DFT results

[r2SCAN on HSE06 geometries] corundum (aluminium oxide), Fe_Al center, charge -2, spin 3/2, about C3 symmetry, nucleus: Al with 6 O at 1.80 to 2.09 Å, 2.76 Å from the atom with the most spin, mean of 3 alike: aluminum-27 nuclear quadrupole coupling eQV_zz/h = -3.05 MHz, net unpaired spin inside the atomic Voronoi polyhedron = 0.000 electrons